Simulation summary

Te2AsPCl2 (Pm) by RPA@r2SCAN -> enthalpy of mixing ΔH_mix from the P3m1 end members TeAsCl and TePCl -19.36 meV atom⁻¹